DD-PBE0 on HSE06 geometries run on diamond cubic Si, interstitial vanadium atom, charge 0, spin 5/2, about Td symmetry, nucleus: Si with 4 Si at 2.35 to 2.36 Å, 5.95 Å from the atom with the most spin, mean of 12 alike (remark: the ground state is unsure) finished: N↑ − N↓ in the atom's Voronoi cell = 0.015 electrons
optB88-vdW//rev-vdW-DF2 run on reaction Mo(C6H6)(CO)3(g) → Mo(s) + C6H6(g) + 3 CO(g) (remark: this method missed its lab check, putting depositions too far uphill) finished: ZPE-uncorrected reaction energy (electronic energies only) = 2.28 eV, thermodynamic driving force as ΔG of reaction at 200 °C, each gas at 1 bar = 0.02 eV, thermodynamic driving force as ΔG of reaction at 300 °C, each gas at 1 bar = -0.41 eV, thermodynamic driving force as ΔG of reaction at 400 °C, each gas at 1 bar = -0.84 eV
rev-vdW-DF2 run on I-covered CoSi(100) surface with Co/Si termination (atomic I adlayer), 1.17 nm² cell finished: φ (coverage 6.0 nm⁻²) = 5.14 eV, Bader net charge per adsorbed species (mean) at 6.0/nm² = -0.23 e, φ (coverage 6.8 nm⁻²) = 5.13 eV, Bader net charge per adsorbed species (mean) at 6.8/nm² = -0.22 e, φ (coverage 8.5 nm⁻²) = 5.11 eV, Bader net charge per adsorbed species (mean) at 8.5/nm² = -0.20 e
PBEsol ΔSCF on r²SCAN+rVV10 geometries run on Ru(0001)-(2×2) with 0.25 ML of O in hcp sites, C atom (bonded to O and 3 C) of intact adsorbed tBuOH, coverage 0.99 per nm² (remark: its lab check passed, but had no case like this; the hole is probably overscreened in this small cell) finished: C 1s BE (vs. E_F, one-point calibration to experiment) = 286.61 eV